Calculated properties

Task: estimate the r2SCAN result for substitutional chromium on the germanium site in Hf5Ge3 [P6_3/mcm] (1/12 substitution).
Answer: density of states within about 0.4 eV of the Fermi energy 0.533 states/eV per atom

Q: What does PBEsol give for HfSc5Ru4Ni2 [I4/mmm]?
A: The density of states within about 0.4 eV of the Fermi energy is 0.426 states/eV per atom, the G_H is 70.77 GPa, the modulus of elasticity (Hill average) is 183.8 GPa, the Γ-point frequency of the computational cell's topmost phonon branch is 305.6 cm^-1, the alloy formation enthalpy from the P4/mmm parent compounds Sc3Ru2Ni and Hf3Ru2Ni is -36.74 meV per atom and the ν_H is 0.298.